r2SCAN gives an electron trapped by its own lattice distortion in ordered AgIn₀.₅Ga₀.₅O₂ (P3̄m1) (remark: no self-trapped carrier was found) an E_trap of 0.00 eV.

r2SCAN gives a self-localized hole in MgO₂ (Pa3̄) an E_trap of 1.03 eV, an energy level above the valence band maximum of 2.62 eV, a distortion energy E_dist of 1.59 eV and a barrier height for site-to-site hopping of 0.44 eV.

r2SCAN gives a self-localized hole in YF₃ (P6₃/m) an E_trap of 1.77 eV, an energy level above the valence band maximum of 4.67 eV, a distortion energy E_dist of 2.90 eV and a barrier height for site-to-site hopping of 0.25 eV.

r2SCAN predicts that a self-localized hole in ordered CuGa₀.₅Al₀.₅Se₂ (I4̄2m) (remark: no self-trapped carrier was found) has an E_trap of 0.00 eV.